{"compound": "monoclinic Nb1 O14 Ta1 Y6", "space_group": "C2", "method": "WC", "remark": "doubtful: it includes the strain energy of another functional's geometry", "excess enthalpy over a mechanical mixture of C2221 Y3TaO7 and C2221 Y3NbO7 [meV per atom]": -0.008}